Ba4SrMg3Si4 in No. 6
functional: DFT-PBEsol
shear modulus (Hill average): 21.56 GPa
Young's modulus (Hill average): 53.92 GPa
highest zone-centre vibration of the computed cell: 256.7 cm⁻¹
energy of mixing from BaSrSi and BaMgSi in the Pnma structure: 19.19 meV/atom
Poisson's ratio (Hill average): 0.250
longitudinal speed of sound in a polycrystal: 4.040 km/s

InGa2TeSe2 in No. 8
functional: r2SCAN+D3(BJ)
lattice constant a: 20.51 Å
lattice constant b: 3.939 Å
lattice constant c: 8.690 Å
density: 5.305 g/cm³
mean distance to the nearest neighbour: 2.530 Å
β of the conventional cell: 105.6 °

CaMgGe in No. 62
functional: HSE03+SOC
volume: 23.4 Å³/atom

1T-platinum disulfide
functional: N12-SX
computed band gap: 1.51 eV
experimental value: band gap 0.95 eV

Ti4AuAsN2 in No. 187, (11-20) facet, 6.1 Å film
functional: DFT-PBEsol
density of states within about 0.2 eV of the Fermi level: 0.602 states/eV per atom

Pd4Bi3 in No. 139, (101) facet, 3.5 Å film
functional: DFT-PBEsol
surface energy: 0.84 J/m2

silver dichromate in No. 2, Pb_Ag (5-fold site), 1 in 8
functional: DFT-r2SCAN
lattice constant a: 6.859 Å
lattice constant b: 6.971 Å
lattice constant c: 7.093 Å
mean distance from the doped site to its 5 nearest neighbours: 2.504 Å
change in volume per atom: 1.764 %

La8Zn in I4/mmm, (110) surface, 22.6 Å film
functional: DFT-r2SCAN
density of states within about 0.2 eV of the Fermi level: 1.314 states/eV per atom

Y4SiSe3 in I4/mmm, (100) surface, 8.6 Å film
functional: SG4
work function: 2.88 eV

TiMo3Se8 in No. 187, neutral H_i, 36-atom cell
functional: DFT (LDA)
density of states within about 0.4 eV of the Fermi level: 0.204 states/eV per atom

HfZrNb2N4 in No. 187, neutral V_Hf, 32-atom cell
functional: HSE12s
density of states within about 0.4 eV of the Fermi level: 0.261 states/eV per atom

Nb2SC MAX phase in No. 194, (11-20) facet, 8.2 Å film
functional: AM05
work function: 3.89 eV

tantalum in No. 229, (001) facet, 4.9 Å film
functional: r2SCAN+SOC
density of states within about 0.2 eV of the Fermi level: 0.793 states/eV per atom

Ni7Zn in No. 225, Pt_Ni (next to 12 Ni), 1 in 28
functional: DFT (LDA)
remark: doubtful
net spin moment of the cell: 11.09 μB

Cs3Ag3P2 in No. 166, neutral H_i, 32-atom cell, from the pure elements
functional: DFT-HSE06
remark: doubtful: it includes the strain energy of another functional's geometry
formation energy: 1.36 eV

TiHf5Zr3 in No. 189
functional: DFT-PBEsol
formation energy: 0.03 eV/atom

Zr3Ta2Ge3 in No. 193, Nb_Zr, 1 in 12
functional: DFT-r2SCAN
lattice constant a: 7.920 Å
lattice constant c: 5.427 Å
mean distance from the doped site to its 15 nearest neighbours: 3.155 Å
change in volume per atom: -0.779 %

Ag2ZnIn2S5 in No. 8
functional: PET-OMAD-S (machine-learned potential)
shear modulus (Hill average): 18.25 GPa
Young's modulus (Hill average): 49.91 GPa
Poisson's ratio (Hill average): 0.367
longitudinal speed of sound in a polycrystal: 4.222 km/s
transverse speed of sound in a polycrystal: 1.934 km/s
elastic Debye temperature: 228.7 K

Ni5Ge2 in No. 66, neutral Ni_Ge, 28-atom cell
functional: DFT-r2SCAN
mean outward shift of the defect site's first shell of neighbours: -0.007 Å
largest shift of a host atom: 0.263 Å

MgSc4Ag5 in P4/mmm, (110) surface, 9.4 Å film
functional: DFT-r2SCAN
computed band gap: 0.00 eV

K2TiBr4I2 in No. 12, (001) facet, 18.7 Å film
functional: DFT-r2SCAN
ionization energy: 6.28 eV

InSbSe3, Hg_In in a sheet, 1 in 4
functional: DFT-r2SCAN
lattice constant a: 3.938 Å
lattice constant b: 6.925 Å
height between the outermost atoms: 6.952 Å
mean distance from the doped site to its 6 nearest neighbours: 2.931 Å
change in area per atom: -0.238 %

CdHg2Zn2Te5 in No. 5
functional: DFT-HSE06
lattice constant a: 14.24 Å
lattice constant b: 6.397 Å
lattice constant c: 10.07 Å
density: 6.528 g/cm³
mean distance to the nearest neighbour: 2.716 Å
β of the conventional cell: 134.7 °

Ta3WMo8 in No. 1, neutral V_Ta (site 1 of 3), 24-atom cell
functional: DFT-r2SCAN
remark: doubtful: the result may have an error that comes from the set-up or the analysis
mean outward shift of the defect site's first shell of neighbours: -0.033 Å